When diffusion of the interstitial N along the coincidence interface of tetragonal MoSi2(110) with two sheets of graphene (matched at 4:13 surface cells, rotated by 13.9°, graphene strained by 2.1% and 1.8%) is calculated with RPBE+D4 (remark: the same calculation in r2SCAN missed its lab check; an idealized interface), the segregation energy of the defect from the MoSi2 lattice interior (negative = trapped at the boundary) is -4.09 eV.